transition-state theory on rev-vdW-DF2//r²SCAN+rVV10 run on HfO₂(-111) (monoclinic, chlorinated, terminal Cl 2.3/nm², bridging Cl 6.9/nm²), reaction Cl* + aniline → NHPh* + HCl, A = 1.31 nm², P = 10 Pa (remark: this method missed its lab check on sticking probabilities; a lower path may exist; includes the strain of a crowded layer; the saddle may be that of another motion) finished: Arrhenius parameter E_a for the rate constant from the adsorbed state at 250 °C = 1.47 eV, decadic logarithm of the rate coefficient in s⁻¹ for reaction out of the adsorbed state at 250 °C = -2.9, log10(k_rev/s⁻¹) at 250 °C = 7.0, decadic logarithm of the reaction probability per incident molecule at 250 °C = -15.4
transition-state theory on r²SCAN+rVV10 run on bare W(110) slab, reaction [C4H9S]* + W(CO)6 → [C4H9S]W(CO)5* + CO at a full inhibitor layer of butanethiol (bound by BuSH → C4H9S* + ½ H2; 6.1 per nm²), less one molecule per cell,, A = 1.48 nm², P = 10 Pa (remark: not checked against measurements; from a constrained structure, not a true saddle; the reference layer relaxed to a lower form; the top may be a constrained point on the way into the layer; with estimated vibrations) finished: Arrhenius parameter E_a for the rate constant from the adsorbed state at 250 °C = 1.73 eV, log10(A / s⁻¹) for the reaction from the adsorbed state at 250 °C = 9.1, decadic logarithm of the rate coefficient in s⁻¹ for reaction out of the adsorbed state at 250 °C = -7.5, decadic logarithm of the reaction probability per incident molecule at 250 °C = -19.8
transition-state theory on ωB97M-V//r²SCAN+rVV10 run on a-SiO₂ slab with 4.1 surface OH per nm², reaction Co(CO)3(NO) → Co(CO)2(NO)* + CO at a full inhibitor layer of (dimethylamino)trimethylsilane (bound by SiMe3(NMe2) + H* → SiC3H9* + C2H7N; 2.8 per nm²), A = 1.45 nm², P = 10 Pa (remark: not checked against measurements; its electronic state is in doubt; one patch of a glass that a learned potential made; the slab has a lower form; with estimated vibrations) finished: Arrhenius parameter E_a for the rate constant from the adsorbed state at 250 °C = 1.14 eV, decadic logarithm of the rate coefficient in s⁻¹ for reaction out of the adsorbed state at 250 °C = 2.6, log10(k_rev/s⁻¹) at 250 °C = 11.2, decadic logarithm of the reaction probability per incident molecule at 250 °C = -10.1
transition-state theory on optB88-vdW//r²SCAN+rVV10 run on bare Cu(111), reaction [C5H7O2]* + HfCp(OMe)3 → OMe* + [C5H7O2]Hf(C5H5)(OMe)2* (HfCp(OMe)3 = (cyclopentadienyl)trimethoxohafnium) at a full inhibitor layer of acetylacetone (enol) (bound by Hacac → C5H7O2* + ½ H2; 2.7 per nm²), 1.48 nm² cell, gas at 10 Pa (remark: not checked against measurements; a higher saddle may lie on the way; an unconfirmed saddle; with estimated vibrations) finished: Arrhenius parameter E_a for the rate constant from the adsorbed state at 250 °C = 0.91 eV, decadic logarithm of the rate coefficient in s⁻¹ for reaction out of the adsorbed state at 250 °C = 1.8, base-10 logarithm of the per-site forward rate in s⁻¹ at 250 °C, assuming no reverse reaction = -5.7
transition-state theory on r²SCAN+rVV10 run on pristine TiN(100), reaction TiBr4 → TiBr3* + Br* at a full inhibitor layer of butanethiol (bound by BuSH → C4H9S* + ½ H2; 5.6 per nm²), less one molecule per cell,, A = 1.78 nm², P = 10 Pa (remark: not checked against measurements; an unconfirmed saddle; the inhibitors move aside, over an unknown barrier; the reference layer relaxed to a lower form; with estimated vibrations) finished: Arrhenius parameter E_a for the rate constant from the adsorbed state at 400 °C = 0.89 eV, log10(A / s⁻¹) for the reaction from the adsorbed state at 400 °C = 12.0, decadic logarithm of the rate coefficient in s⁻¹ for reaction out of the adsorbed state at 400 °C = 5.4, base-10 logarithm of the per-site forward rate in s⁻¹ at 400 °C, assuming no reverse reaction = -4.8
transition-state theory on optB88-vdW//r²SCAN+rVV10 run on bare Ru(0001) slab, reaction Si(NCO)4 → Si(NCO)3* + NCO*, A = 1.01 nm², P = 10 Pa (remark: r2SCAN+rVV10 missed its lab check on sticking probabilities; a lower path may exist) finished: Arrhenius parameter E_a for the rate constant from the adsorbed state at 250 °C = 1.01 eV, decadic logarithm of the rate coefficient in s⁻¹ for reaction out of the adsorbed state at 250 °C = 3.4, log10(k_rev/s⁻¹) at 250 °C = 5.2, base-10 logarithm of the per-site forward rate in s⁻¹ at 250 °C, assuming no reverse reaction = 3.3